At the DFT-HSE06 level, S on C's site next to vanadium (V, which isn't a vacancy) on Si's site in 4H-SiC (P63mc) (4H polytype, charge +1, spin 1, on the quasi-cubic site of C and the quasi-cubic site of Si, about C3v symmetry, nucleus: Si with 4 C at 1.85 to 1.93 Å, 2.71 Å from the atom with the most spin, mean of 3 alike) shows an integrated spin magnetization in the atom's Voronoi volume of 0.016 electrons, a PAW-sphere s spin population of the atom of 0.004 electrons, a local p-channel spin population (PAW-sphere projection) of 0.001 electrons and a d-projected spin magnetization within the atom's PAW sphere of 0.005 electrons.